{"formula": "Ta3Al2C", "sg": "P4132", "case": "(001) surface, 7.0 Å film", "xc": "r2SCAN", "surface formation energy [J m-2]": 2.99}
{"formula": "tetragonal CoZrGe(100) surface", "sg": "P4/nmm, #129", "case": "3.8 Å thick film", "xc": "MACE-MPA-0 (machine-learned potential)", "surface formation energy [J m-2]": 1.96}